First-principles data

The (001) surface of BaSO4 in Pnma (7.1 Å film) was studied in r2SCAN+D3(BJ)-ATM, where its surface energy γ equals 0.49 J m-2.
A (010) slab of Cs2Tl3Cl5 in C2/m, No. 12 (4.6 Å film) was studied in DFT (PBEsol), where its surface energy γ equals 0.10 J m-2.